AlB2-type HfB₂(112̄0) slab in P6/mmm, 4.7 Å thin film by vdW-DF → N(E) within ~0.2 eV of EF 0.388 states/eV per atom
anti-Th3P4-type La₄Sb₃, V_{Sb} (q = 0), supercell size: 28 atoms by LAK → N(E) within ~0.4 eV of EF 0.911 states/eV per atom
ZrS₃, two-dimensional crystal by PBEsol → CBM depth below vacuum 4.94 eV
Sc3InN4 in R-3m, neutral N vacancy (next to 6 Sc), 32-atom cell, from the pure elements by PBE (remark: doubtful: it includes the strain energy of another functional's geometry) → formation energy E_f 4.27 eV
SrS, (001)-cut slab, thickness of about 9 Å, with substitution of the outermost Sr by Ca by r2SCAN → VBM depth below vacuum 5.26 eV
Ta₄Nb₄C₅P₃ in Cm by rev-vdW-DF2 → N(E) within ~0.4 eV of EF 0.655 states/eV per atom
ordered Sc₀.₅Al₀.₅N(112̄0) slab in P3m1, 10.0 Å thin film by vdW-DF-C09 → VBM depth below vacuum 4.21 eV
Hf8C5 in R-3m by SevenNet-l3i5 (machine-learned potential) → mean atomic volume 15.5 Å³ per atom